clean W(110) vs. a-Si3N4 bearing 4.3 NH2/nm² and 4.3 NH/nm², initial uptake of tetrakis(dimethylamido)hafnium after the inhibitor butyl(dimethylamino)dimethylsilane (100 Pa; a layer with a one-molecule gap in each cell wherever it stays), precursor pressure at the surface 10 Pa by transition-state theory on r2SCAN+rVV10 (no better than guessing on published processes) (remark: this method missed its lab check on sticking probabilities; first steps on ideal surfaces, not a film's selectivity; one patch of a glass that a learned potential made; the slab has a lower form; this approach missed its lab check on selectivity; uptake on W(110) is rough) -> log10 of the relative uptake rate on W(110) versus Si3N4 at 150 °C -2.8